Simulation summary

With r²SCAN, we obtain for Cu<sub>5</sub>Zn<sub>2</sub>Ga (#139) (+1.2% uniaxial strain along [110]) a volume per atom of 12 Å^3/atom.
Calculations on In<sub>3</sub>Al<sub>4</sub>As<sub>4</sub>P<sub>3</sub> (#160) with r²SCAN yield a volume per atom of 24 Å^3/atom.